transition-state theory on rev-vdW-DF2//r2SCAN+rVV10 predicts that the reaction RuO4 → RuO4* (with its Ru=O added across a bond of the surface's Si, which opens) on OCH₃-terminated α-cristobalite SiO₂(101) (4.9 OCH₃/nm²) (A = 1.63 nm², P = 10 Pa) (remark: this method missed its lab check on sticking probabilities; the product can fall back, so it assumes a further step that takes 1 s; the product is barely a minimum; with estimated vibrations) has a log10 of the net rate per site in s⁻¹ at 150 °C, for this reaction in the absence of competing ones of -34.2, a log10 of the net rate per site in s⁻¹ at 250 °C, for this reaction in the absence of competing ones of -30.3, a log10 of the net rate per site in s⁻¹ at 350 °C, for this reaction in the absence of competing ones of -27.6 and a log10 of the net rate per site in s⁻¹ at 450 °C, for this reaction in the absence of competing ones of -25.6.
transition-state theory on optB88-vdW//r2SCAN+rVV10 predicts that the reaction SiMe2(tBu)(NMe2) → C8H20NSi* + H* (by C-H scission; SiMe2(tBu)(NMe2) = (tert-butyl)(dimethylamino)dimethylsilane) on W(110) (clean surface) (A = 1.13 nm², P = 10 Pa) (remark: r2SCAN+rVV10 missed its lab check on sticking probabilities; assumes that the H is carried off) has a log10 of the net rate per site in s⁻¹ at 150 °C, for this reaction in the absence of competing ones of 3.9, a log10 of the net rate per site in s⁻¹ at 250 °C, for this reaction in the absence of competing ones of 2.6, a log10 of the net rate per site in s⁻¹ at 350 °C, for this reaction in the absence of competing ones of 1.7 and a log10 of the net rate per site in s⁻¹ at 450 °C, for this reaction in the absence of competing ones of 1.0.
HSE06-D3(BJ)//r2SCAN+rVV10 gives the reaction Ru(tmm)(CO)3 → Ru(tmm)(CO)2* + CO (Ru(tmm)(CO)3 = tricarbonyl(trimethylenemethane)ruthenium) on pristine amorphous HfO₂ (in-plane cell area 1.19 nm²) (remark: not checked against measurements; one patch of a glass that a learned potential made) an adsorbed-product state energy with respect to the isolated reactants of -0.63 eV, a reaction energy from the separated reactants to the separated products of -0.32 eV and a by-product desorption energy of 0.31 eV.
r2SCAN+rVV10 gives the reaction Ru(acac)2(CO)2 → C12H13O6Ru* + H* (by C-H scission, with the H going to the surface's N; Ru(acac)2(CO)2 = bis(acetylacetonato)dicarbonylruthenium) at a full inhibitor layer of bis(dimethylamino)dimethylsilane (bound by SiMe2(NMe2)2 → SiC4H12N* + C2H6N*; 1.1 per nm²), less one molecule per cell, on clean TiN(100) (in-plane cell area 1.78 nm²) a H–N distance between the reacting atoms in the transition state of 1.26 Å, a C–H distance between the reacting atoms in the transition state of 1.51 Å and a C–Ti distance between the reacting atoms in the transition state of 3.82 Å.
r2SCAN+rVV10 gives RuO4 adsorbed on a full inhibitor layer of benzenethiol (bound by PhSH → C6H5S* + ½ H2; 1.9 per nm²) on Ru(0001) (clean surface) (in-plane cell area 1.57 nm²) (remark: not checked against measurements) an adsorption energy for molecular (undissociated) adsorption, negative if favorable of -2.07 eV.